Computed values

| formula | symmetry | method | mixing enthalpy with respect to Pmm2 In₃AlAs₄ and Pmm2 In₃AlSb₄ [meV/atom] |
|---|---|---|---|
| In₃AlSb₂As₂ | Pmm2, No. 25 | DFT-LDA | 22.35 |